Calculated properties

r2SCAN gives AlFeHf₂ (space group P4/mmm, no. 123) a mean imaginary part of the interband dielectric function from 800 to 2500 nm of 31.

r2SCAN gives ScAsTe (space group P4/nmm, no. 129) a mean imaginary part of the interband dielectric function from 800 to 2500 nm of 20.

r2SCAN gives BaCa2Si6 (space group Immm) a mean imaginary part of the interband dielectric function from 800 to 2500 nm of 21.

r2SCAN gives Ga₂ZnBaSi (space group Imm2, no. 44) a mean imaginary part of the interband dielectric function from 800 to 2500 nm of 25.